RPBE//rev-vdW-DF2 run on the reaction CCHCH2CCCHCHC* → CCHCH2CC* + CHCHC* on Ru(0001) finished: forward barrier E_a,fwd, referenced to the adsorbed reactant = 1.16 eV
r2SCAN+rVV10//rev-vdW-DF2 run on (CH3)2NNH2(ads) → CH3N(CH2)NH2(ads) + H(ads) on Mo(110) at a CH2CHCHCH2 precoverage of 1.8 nm⁻², 1.12 nm² of surface per periodic cell (remark: the same calculation in rev-vdW-DF2 missed its lab check on clean surfaces' barriers) finished: forward barrier E_a,fwd, referenced to the adsorbed reactant = 0.38 eV, change in apparent activation energy relative to the clean surface, both measured from the gas phase = 0.30 eV